First-principles data

Al5CoW (space group #123); PET-OMat-S (machine-learned potential); softest optical mode frequency at q = 0 (negative if unstable) 143.4 cm⁻¹
FeAsS4 (space group #12); rVV10 (remark: not the ground state); softest optical mode frequency at q = 0 (negative if unstable) 131.8 cm⁻¹
AuRbC2 (space group #123), under uniaxial strain of -4.5% in the [001] direction; GGA-PBEsol; softest optical mode frequency at q = 0 (negative if unstable) 32.50 cm⁻¹; average high-frequency dielectric constant 4.775; direction-averaged n(0) 2.185
SnRaLiNaSe4 (space group #82), under uniaxial strain of +2.4% in the [001] direction; GGA-PBEsol; softest optical mode frequency at q = 0 (negative if unstable) 52.88 cm⁻¹; average high-frequency dielectric constant 5.780; direction-averaged n(0) 2.404; Δn (ne − no) -0.013